formula & symmetry & system & method & Al Bader charge q (ground state) [e] & Δq$_{Bader}$(Al) relative to the pristine bulk [e] \\
\hline
alpha-Al$_2$O$_3$ & R-3c, no. 167 & C substituting for O neighboring N substituting for O (C$_{O}$–N$_{O}$), charge -1, atom: Al with 4 O at 1.82 to 2.29 Å, 1 N at 1.83 Å and 1 C at 1.94 Å, 1.8 Å from the defect & DFT-r2SCAN & 2.47 & -0.04 \\